Computed values

## amorphous InGaZnO4 with a low mass density of 5.24 g cm⁻³, metal with a share of the trapped electrons at interstitial H (charge -1; with two electrons trapped on metals)
r²SCAN ΔSCF results
remark: not checked against measurements; a learned potential made the glass; without the cell's charged background, about 0.2 eV higher per unit of positive charge; most sites include a lasting rearrangement of the glass; most sites are probably less stable than at charge +1
mean shift in Ga 2p core-electron binding energy (ΔCEBE) across 10 sites where the atom is gallium, measured from that element's average in the defect-free film: -0.35 eV
lowest Ga 2p binding energy shift among 10 Ga sites with respect to the Ga average in the defect-free film: -0.73 eV
maximum ΔE_B(Ga 2p) over 10 Ga-occupied sites, referenced to the mean for Ga in the defect-free film: -0.13 eV